Computed values

- AlLuO3 (space group No. 161): PBE+D3(BJ) mean electron effective mass 0.37 electron masses
- MoS6Se2W3 (space group No. 8), nanosheet, thickness of 2 layers: PBE+D3(BJ) (remark: doubtful) mean electron effective mass 0.71 electron masses
- O6Pb2TiZr (space group No. 123): r2SCAN meta-GGA (remark: doubtful) mean electron effective mass 0.80 electron masses
- GeO8SiSn2 (space group No. 47): WC mean electron effective mass 0.22 electron masses
- GeHfN8Si2Sn2 (space group No. 6): GGA-PBEsol mean electron effective mass 0.27 electron masses
- AlInO3 (space group No. 161): PBE+D3 mean electron effective mass 0.27 electron masses
- Ag4AlGa3O8 (space group No. 166): WC mean electron effective mass 0.34 electron masses
- Ga3AlB2P6 (space group Cm): DFT-LDA mean electron effective mass 0.35 electron masses
- AsCoP (space group No. 4): GGA-PBEsol (remark: doubtful) mean electron effective mass 1.19 electron masses
- Mg3H2Cl4 (space group I4/mmm): GGA-PBE mean electron effective mass 0.65 electron masses
- CdMg3S2Se2 (space group Cmm2): GGA-PBEsol mean electron effective mass 0.20 electron masses
- Li3NaS6 (space group No. 8): GGA-PBEsol mean electron effective mass 0.38 electron masses